Calculations on Pt2PdAl (P4/mbm) with r²SCAN yield a reflectance at a wavelength of 450 nm of 55 %, a reflectance at a wavelength of 550 nm of 58 %, a reflectance at a wavelength of 633 nm of 57 % and a reflectance at a wavelength of 650 nm of 58 %. Calculations on TaAl₃ (#59) with r²SCAN yield a reflectance at a wavelength of 450 nm of 56 %, a reflectance at a wavelength of 550 nm of 54 %, a reflectance at a wavelength of 633 nm of 53 % and a reflectance at a wavelength of 650 nm of 53 %. With r²SCAN, we obtain for Zr₅Al (#189) a reflectance at a wavelength of 450 nm of 56 %, a reflectance at a wavelength of 550 nm of 59 %, a reflectance at a wavelength of 633 nm of 64 % and a reflectance at a wavelength of 650 nm of 64 %. With r²SCAN, we obtain for Sc₂AuZn₁₆ (#160) a reflectance at a wavelength of 450 nm of 60 %, a reflectance at a wavelength of 550 nm of 56 %, a reflectance at a wavelength of 633 nm of 54 % and a reflectance at a wavelength of 650 nm of 55 %. Calculations on LiNiH₃ (#221) with r²SCAN yield a reflectance at a wavelength of 450 nm of 76 %, a reflectance at a wavelength of 550 nm of 77 %, a reflectance at a wavelength of 633 nm of 71 % and a reflectance at a wavelength of 650 nm of 67 %. Calculations on Nb₃RhN (#63) with r²SCAN yield a reflectance at a wavelength of 450 nm of 54 %, a reflectance at a wavelength of 550 nm of 58 %, a reflectance at a wavelength of 633 nm of 59 % and a reflectance at a wavelength of 650 nm of 59 %. Calculations on La2Pd6AlB (R-3m) with r²SCAN yield a reflectance at a wavelength of 450 nm of 47 %, a reflectance at a wavelength of 550 nm of 49 %, a reflectance at a wavelength of 633 nm of 45 % and a reflectance at a wavelength of 650 nm of 45 %. Calculations on ZrPd₇Al₂ (#139) with r²SCAN yield a reflectance at a wavelength of 450 nm of 58 %, a reflectance at a wavelength of 550 nm of 63 %, a reflectance at a wavelength of 633 nm of 59 % and a reflectance at a wavelength of 650 nm of 59 %.